Calculated properties

At the DFT-r2SCAN level, mullite-type PbAlO(BO3) shows a ν_iso of 0.244, an elastic stiffness coefficient c11 of 86.6 GPa, an elastic stiffness coefficient c12 of 37.4 GPa, an elastic stiffness coefficient c13 of 85.1 GPa, an elastic stiffness coefficient c33 of 152 GPa and an elastic stiffness coefficient c44 of 93.5 GPa. According to DFT-r2SCAN, BaCrO4 (Pnma) has a ν_iso of 0.386, an elastic stiffness coefficient c12 of 46.7 GPa, an elastic stiffness coefficient c13 of 39.0 GPa, an elastic stiffness coefficient c33 of 106 GPa and an elastic stiffness coefficient c66 of 18.2 GPa.